DFT results

Cu2CdSiS2Se2 in No. 5, substitutional Tl impurity at the Cd site (Tl_Cd), 1/4 substitution
functional: r2SCAN
lattice constant a: 11.78 Å
lattice constant b: 5.664 Å
lattice constant c: 5.675 Å
mean distance from the doped site to its 4 nearest neighbours: 2.782 Å
change in volume per atom: 1.508 %

MnNi6Sb in No. 187, substitutional Mg impurity at the Mn site (Mg_Mn), x_Mg = 16.7%
functional: PBEsol
remark: not the ground state
lattice constant a: 5.114 Å
lattice constant c: 4.135 Å
mean distance from the doped site to its 12 nearest neighbours: 2.600 Å
change in volume per atom: 0.504 %

WGe2 in No. 139, substitutional Pb impurity at the W site (Pb_W), x_Pb = 11.1%
functional: r2SCAN
lattice constant a: 3.385 Å
lattice constant c: 8.321 Å
mean distance from the doped site to its 10 nearest neighbours: 2.884 Å
change in volume per atom: 5.546 %

La2Zn3AlGe4 in No. 115, substitutional Cd impurity at the Zn site (Cd_Zn) (5-fold site), x_Cd = 16.7%
functional: PBEsol
lattice constant a: 4.522 Å
lattice constant c: 9.835 Å
mean distance from the doped site to its 5 nearest neighbours: 2.664 Å
change in volume per atom: 2.363 %

Mn4Co5Ni in P4/mmm, Fe substituting for Mn (14-fold site), 25% Fe
functional: r2SCAN
lattice constant a: 2.849 Å
lattice constant c: 14.11 Å
mean distance from the doped site to its 14 nearest neighbours: 2.610 Å
change in volume per atom: -0.341 %

Ag2CuTaTe4 in No. 111, substitutional Cd impurity at the Cu site (Cd_Cu), 1/4 substitution
functional: r2SCAN
lattice constant a: 6.392 Å
lattice constant c: 6.187 Å
mean distance from the doped site to its 4 nearest neighbours: 2.807 Å
change in volume per atom: 2.435 %

Co4InSe8 in No. 216, substitutional Ge impurity at the In site (Ge_In), 1/4 substitution
functional: r2SCAN
lattice constant a: 10.20 Å
mean distance from the doped site to its 4 nearest neighbours: 2.402 Å
change in volume per atom: -0.963 %

TiIrCoSi in F-43m, Mg substituting for Ti, 12.5% Mg
functional: r2SCAN
remark: not the ground state
lattice constant a: 5.929 Å
mean distance from the doped site to its 8 nearest neighbours: 2.613 Å
change in volume per atom: -0.242 %